Calculated properties

We ran HSE06 on substitutional In on the P site near the interface of In0.5Ga0.5As grown pseudomorphically on InP(001) (8.1 Å from the interface 1 plane, in InP, coordinated to 4 In) (remark: one site in one model; this method missed its lab check) and found that its one third of the trace of the 115In hyperfine tensor A, atom with the most spin, charge state 0 is -143.2 MHz.